{"compound": "SiGeN2O", "space_group": "P21", "method": "DFT (PBE)", "energy of mixing from Si2N2O and Ge2N2O in the Cmc21 structure [meV/atom]": 3.406}
{"compound": "SiGe3N4O2", "space_group": "P1", "method": "PBE+D3", "remark": "doubtful: it includes the strain energy of another functional's geometry", "energy of mixing from Si2N2O and Ge2N2O in the Cmc21 structure [meV/atom]": 3.103}
{"compound": "Si3GeN4O2", "space_group": "P1", "method": "DFT (PBE)", "energy of mixing from Si2N2O and Ge2N2O in the Cmc21 structure [meV/atom]": 2.384}